First-principles data

clean copper (110) surface, ordered monolayer of the carboxylic acid C7H6O2 (R-COOH → RCOO* + ½ H2, R = phenyl), 3.19 molecules per nm², 2 per cell by BEEF-vdW on rev-vdW-DF2 geometries (remark: not checked against measurements) → substrate work function before coating 4.66 eV
beta-Si3N4 (0001) (clean surface), Si atom (bonded to H and 3 C) of intact adsorbed SiHMe3, coverage 0.67 per nm² by r2SCAN on r2SCAN+rVV10 geometries (remark: the surface is metastable, as it has a lower form; at best metastable, as a reacted form is lower) → Si Bader charge (ground state) 2.74 e, final-state partial charge on Si from Bader analysis, including the charge of the core hole 1.74 e, adsorbate's uptake of Bader electrons in response to core ionisation (overstates the charge transfer) 0.20
cubic Y2O3 [Ia-3], germanium-vacancy pair (GeY–VO), in its lowest form at each charge by HSE06 hybrid DFT (remark: not checked against measurements) → relaxation volume in charge state +1 with the Fermi level at the valence band maximum -6.1 Å³, ΔV_rel (q = +1, EF = EC) -1.5 Å³, minimum dE_f/dε over defect orientations for biaxial tensile strain in the (001) plane, q = +1, EF at the VBM 13 meV/%, (dE_f/dε_∥)_max over orientations, (001) biaxial strain, tension positive, q = +1, EF = E_VBM 82 meV/%, dE_f/dε for uniaxial stress ∥ [110] (ε > 0 in tension, q = +1, EF = E_VBM, min. over orientations) -16 meV/%, strain coefficient of the formation energy (tension positive) for uniaxial loading along [110] with free lateral relaxation, most positive over orientations, charge +1, Fermi level at EV 56 meV/%
ZrO2:(Al,Cl) in the polar Pca2₁ phase, 6.25% cation-site Al and 3.12% anion-site Cl, stress-free, one quasi-random Zr30Al2O62Cl2 cell, uniform polarization reversal with oxygen crossing the cation planes, through Pbcm by DFT-LDA (remark: the same calculation in r2SCAN+rVV10 missed its lab check; real films switch at far lower fields) → intrinsic Ec from the steepest slope of the path (forward) 15.5 MV/cm, intrinsic Ec from the steepest slope of the path (backward) 15.6 MV/cm
a Si dangling bond (backed by two Si and one Ge) near the interface of SiO2 on Si0.5Ge0.5(001) strained to Si, 0.8 Å into the Si0.5Ge0.5 from interface 2, total charge 0, reaction: Si• + NH3 → Si-NH2 + H by r2SCAN+rVV10 + transition-state theory with a kT/h prefactor (remark: one path at one site in one model; the bonds that change differ from those named; the released atom ends up bonded, not free; not checked against measurements) → common logarithm of the zero-point-corrected back-reaction rate in s⁻¹ at 125 °C 3.2, common logarithm of the zero-point-corrected back-reaction rate in s⁻¹ at 400 °C 7.4
Al(C2H5)3* → Al(C2H5)2* + C2H5* step on a mixed Al/Ni-terminated NiAl(110) slab carrying 3.2 co-adsorbed C2H5 per nm² beforehand, 0.94 nm² cell by RPBE//rev-vdW-DF2 (remark: the saddle has no imaginary mode on a rigid slab; any barrier to entering the layer is left out) → TS energy vs. gas-phase reactant 1.42 eV
conversion of HF + TiF3(OSi(OH)3) to Si(OH)4 + TiF4 in water, undissociated molecules at 1 mol/L in pure water, no explicit solvent by r2SCAN-D4/SMD//B3LYP-D4 (remark: checked against only a few measurements; the continuum hydrates HF too weakly) → reaction Gibbs energy ΔrG at 25 °C -30.7 kJ/mol
baddeleyite (ZrO2), hafnium-silicon pair (HfZr–SiZr), charge 0, C1 symmetry, local vibrational mode: the 2nd highest of 3 by r2SCAN meta-GGA (remark: the structure may be metastable in r2SCAN; may lie within the host's longitudinal optical band) → mode kinetic energy fraction on O at 1.66 Å from the defect's Si 0.42, mode kinetic energy fraction on O at 1.67 Å from the defect's Si 0.29, kinetic energy distribution (KED) fraction for the Si atom in the defect 0.17, mode kinetic energy fraction on O at 1.64 Å from the defect's Si 0.06
pyridine adsorbed on α-cristobalite SiO2(101) with 4.9 NH2 per nm², coverage 0.61 per nm², intact by ωB97M-V//r2SCAN+rVV10 (remark: not checked against measurements; the surface is metastable, as it has a lower form) → adsorption energy, negative when adsorption is favourable -0.56 eV
aqueous cleavage of the Si-O bond of Si(CH2OH)(OH)2-OSiH3 (a cluster model of a low-k film or a silane's monolayer) by H3PO4, 3 further explicit waters, etchant at 1 mol/L, associative path by LC-ωPBE-D3(BJ)/SMD//B3LYP-D4 (remark: this method missed its lab check; the change with temperature is unreliable) → lg(k/s⁻¹) per bond from Eyring theory at 80 °C and c(etchant) = 1 mol/L 1.6, lg(k/s⁻¹) per bond from Eyring theory at 160 °C and c(etchant) = 1 mol/L 1.5
the aqueous cleavage of the Si-Si bond of SiH2(OH)-SiH3 (a cluster model of silicon) by HF2⁻ with NH4⁺, 3 further explicit waters, etchant at 1 mol/L, its parts already together, associative path by ωB97M-V/SMD//B3LYP-D4 (remark: this method missed its lab check; rough, as its top isn't a saddle) → gas-phase electronic component of the free-energy barrier at 25 °C 45.7 kJ/mol, continuum solvation component of the Gibbs free energy barrier at 25 °C -21.1 kJ/mol, zero-point vibrational energy (ZPVE) contribution to the Gibbs energy of activation at 25 °C 1.4 kJ/mol, thermal correction to ΔH‡ at 25 °C (ZPE not included) 1.8 kJ/mol, −TΔ‡S (25 °C) 44.9 kJ/mol
gas-phase protolysis Rh(EtCp)(chd) + HI → Rh(chd)I + EtCpH, EtCpH: 1-ethylcyclopentadiene, chd: 1,3-cyclohexadiene by ωB97X-D3(BJ) → reaction entropy ΔSr (298 K, 1 bar) 52.1 J/(mol K), ZPE correction to ΔH_rxn 10.1 kJ/mol
orthorhombic NiAl3 [Pnma], nitrogen-vacancy pair (N_i–V_Al), vacancy on the 4c Al site by RPBE + defect scattering theory (remark: not checked against measurements; a host atom left its site as it relaxed) → direction-averaged residual resistivity per atomic percent in the dilute limit 45.2 μΩ cm per at.%
cubic BN [F-43m], silicon-vacancy pair (SiB–VB), in its lowest form at each charge by r2SCAN meta-GGA (remark: not checked against measurements) → algebraically smallest eigenvalue of Pij, the elastic dipole tensor, in the -2 charge state with EF at the valence-band edge (positive if the crystal expands) 16.8 eV, elastic dipole P_mid (intermediate eigenvalue, positive for outward expansion of the crystal), charge -2, EF = VBM 23.6 eV, maximum eigenvalue of the elastic dipole tensor Pij for q = -2 and EF = E_VBM (positive = expansive) 26.7 eV
2-atom indium cluster on the (111) surface of rhodium, lowest form found, unreacted with the surface by r2SCAN+rVV10 (remark: this method missed its lab check; the slab's magnetism may be an artefact) → cluster binding energy per atom vs. separated adatoms on the surface (positive = bound) 0.03 eV, detachment energy of one atom to an isolated adatom 0.06 eV, E_bind per atom, free-atom reference (positive = stable) 3.76 eV
vapor-phase ligand-exchange reaction of Hf(N(CH3)2)4 with SiH2I2 to Hf(N(CH3)2)3I + SiH2IN(CH3)2 by PBE0-D3(BJ)//ωB97X-D3(BJ) (remark: not checked against measurements) → H(TS) − H(separated reactants) at 298 K on the singlet (S = 0) surface -27.3 kJ/mol
polar orthorhombic (Pca21) ZrO2 with N on 3.12% of the anion sites and F on 3.12% of the anion sites, stress-free, Zr32O60N2F2 cell, uniform polarization reversal through the tetragonal structure by r2SCAN meta-GGA (remark: not checked against measurements) → polarisation switching barrier 45.5 meV per formula unit, relative energy of the reversed state (initial state = 0, dopants not redistributed) 4.6 meV per formula unit, spontaneous polarization Ps (half the switched charge along c) 48.7 μC/cm²
FeAl [Pm-3m], in shear on (112) along [-1-11], other stresses relaxed by r2SCAN meta-GGA (remark: a lower, probably false magnetic state was set aside; run without spin, though a magnetic state lies lower at the highest stress; past the first instability in r2SCAN) → minimum phonon frequency over q-points commensurate with a small supercell at a shear strain of 10.5% (excluding acoustic modes at Γ, imaginary given as negative) -2.01 THz, minimum phonon frequency over q-points commensurate with a small supercell at a shear strain of 14% (excluding acoustic modes at Γ, imaginary given as negative) -3.09 THz, minimum phonon frequency over q-points commensurate with a small supercell at a shear strain of 24.5% (excluding acoustic modes at Γ, imaginary given as negative) -5.21 THz
amorphous In-Ga-Zn oxide (In:Ga:Zn = 2:1:3), Ga atom (bonded to 5 O at 1.83 to 2.13 Å), defect-free, quenched sample 6 by r2SCAN with semicore states (remark: such values missed their lab check; a learned potential made the glass) → NQCC C_Q for Ga-71 -23.9 MHz
bare Ni(111) surface, N atom (in H3N2; bonded to H and N, and to 2 Ni of the surface) of the adsorbed product of the step N2H4 → NHNH2* + H* (N2H4 dissociates at a bond to H), coverage 1.20 per nm² by PBEsol ΔSCF on r2SCAN+rVV10 geometries (remark: the product may have lower forms) → N 1s binding energy (referenced to the Fermi level, calibrated to one measured line) 399.08 eV
2×1 (001) face of Ge with hydrogen on the spectator sites and one dimer made up of the first atom and one Ga atom, reaction Cl* + H* → HCl(g) (recombinative desorption) at neighbouring atoms of two dimers in one row (Ge-Cl and Ge-H), no H on Ga, 2.56 nm² cell by r2SCAN+rVV10 (remark: not checked against measurements) → ΔE_rxn (separated products) 2.19 eV
cyclo[C(CH2C)CHCHCHCH](ads) → CHCHCHCHCCH2C(ads) on Ir(100) by harmonic transition-state theory on optB88-vdW//rev-vdW-DF2 (remark: the same calculation in rev-vdW-DF2 missed its lab check on barriers) → log10(k1/s⁻¹), forward step, T = 200 °C 1.2, log10(k1/s⁻¹), forward step, T = 300 °C 3.2, log10(k1/s⁻¹), forward step, T = 400 °C 4.7, 300 °C reverse rate constant, log10(k/s⁻¹) 6.4
zinc-blende GaP, interstitial gallium (Ga_i), net spin 1 μB at charge +2 and 0 μB at charge +1, in a metastable form at charge +1 by HSE06 hybrid DFT (remark: such barriers missed their lab check, and real ones can be far lower) → classical hole trapping barrier from configuration-coordinate potential energy curves, defect charge +1 before capture 0.45 eV, Marcus activation energy for hole capture by the defect in charge state +1 0.54 eV
Ti [P63/mmc], free-standing 5.1 nm thick (0001) film, 22 atomic layers, 300 K, current along [11-20] by r2SCAN meta-GGA (remark: not checked against measurements; magnetic here, unlike the bulk, perhaps spuriously; functionals differ widely on its moments) → ballistic conductance per unit width at E − EF = -0.2 eV 34.7 G₀/nm, ballistic conductance per unit width at E − EF = -0.1 eV 35.8 G₀/nm, ballistic conductance per unit width at E − EF = +0.1 eV 45.0 G₀/nm, ballistic conductance per unit width at E − EF = +0.2 eV 58.4 G₀/nm
a 6-atom Pd cluster on Si(111), with one CH3 on each top Si atom, lowest form found, unreacted with the surface by DFT (PBEsol) (remark: the same calculation in r2SCAN+rVV10 missed its lab check; may include a change of the surface itself; an atom lies within the surface; includes a change of depth between the clusters; rests on an intact structure that is metastable against reacting with the surface) → E_4 + E_2 − EN (adsorbed clusters, N the total number of atoms) -8.97 eV
4H-SiC [P63mc], Os on Si's site, 4H polytype, charge -1, spin 1/2, on the hexagonal site of Si, about Cs symmetry, nucleus: Si with 4 C at 1.87 to 1.90 Å, 3.09 Å from the atom with the most spin by PBEsol on HSE06 geometries → site spin magnetisation (Voronoi-cell integration) 0.031 electrons
amorphous In-Ga-Zn-O (In:Ga:Zn = 1:1:4), Zn atom (bonded to 5 O; to 6 O without the defect; 2.62 Å from the defect) at an O vacancy with one H 4.2 Å away (charge -1; as H on metal; the missing O was bonded to 1 In and 3 Zn; the metals nearest to the vacant site are Ga at 1.5 Å, In at 1.8 Å, Zn at 2.5 Å, Zn at 2.6 Å and Zn at 3.3 Å) by r2SCAN meta-GGA (remark: not checked against measurements; a learned potential made the glass; metals trap two of the electrons, and in HSE06 such forms are almost never as stable as charge +1; without the cell's charged background, about 0.2 eV higher per unit of positive charge; with the core hole its sign may differ) → initial-state contribution to the Zn 1s binding energy shift from the average over Zn atoms in the defect-free film -0.15 eV, initial-state ΔBE(Zn 1s) vs. the same atom without the defect -0.15 eV
substitutional Cu on Si sites at the (111) twin boundary of MnP-type NiSi, one solute atom per 1.14 nm² by DFT (PBEsol) (remark: not checked against measurements) → lowest segregation energy, referenced to a substitutional site in bulk NiSi (negative values favour segregation) -0.02 eV
a-Ga-Zn-O (cation ratio Ga:Zn = 1:1), O atom (bonded to 2 Ga and 2 Zn at 1.85 to 2.40 Å), defect-free, quenched sample 5 by LAK on r2SCAN geometries (remark: such values missed their lab check; a learned potential made the glass; the sign means little, as η is near 1) → ¹⁷O quadrupole coupling constant (C_Q) 3.77 MHz
rhombohedral LaAlO3 [R-3c], Hf on Al's site next to a vacancy of La, in its lowest form at each charge by HSE06 hybrid DFT (remark: rough, as the host's stress is far from linear; not checked against measurements) → dε(-1/-2)/dP, referenced to the VBM -2 meV/GPa, pressure coefficient of the depth of the (-1/-2) charge transition level below the conduction band edge -7 meV/GPa
p(2×2) asymmetric-dimer phase of clean Si0.5Ge0.5(100), C atom (bonded to H, 2 C and Hf; one of 5 alike) of intact adsorbed HfCp(NMe2)3, coverage 0.82 per nm² by HSE06 ΔSCF on r2SCAN+rVV10 geometries (remark: its lab check passed, but had no case like this; one random arrangement of the alloy; partly dissociated, with a bond stretched by over 18%; at best metastable, as a reacted form is lower) → BE(C 1s) relative to E_vac of the surface prior to adsorption (single-line experimental calibration) 289.88 eV
amorphous In-Ga-Zn oxide (In:Ga:Zn = 1:4:1), O atom (bonded to 1 In, 1 Ga and 1 Zn; 2.82 Å from the defect) at an O vacancy holding one H (charge +1; as H on metal; the missing O was bonded to 3 Ga; nearest metals Ga at 1.8 Å, Ga at 2.0 Å, Ga at 2.5 Å, Ga at 3.4 Å and In at 3.6 Å) by LAK on r2SCAN geometries (remark: such values missed their lab check; a learned potential made the glass) → ¹⁷O quadrupole coupling constant (C_Q) 5.20 MHz